Simulation summary

HSE06 hybrid DFT gives a Cr-on-Al substitution (CrAl) in wurtzite aluminum nitride [P6₃mc] (charge -2, spin 5/2, about C3v symmetry, nucleus: Al with 4 N at 1.82 to 1.91 Å, 3.16 Å from the atom with the most spin, mean of 3 alike) a ²⁷Al C_Q of -5.80 MHz, an electric field gradient asymmetry parameter of 0.05, a Voronoi spin population of the atom of 0.011 electrons, a s-orbital spin population in the atom's PAW sphere of 0.002 electrons, an integrated p spin density inside the atomic PAW sphere of 0.002 electrons and a d-orbital spin population in the atom's PAW sphere of 0.003 electrons.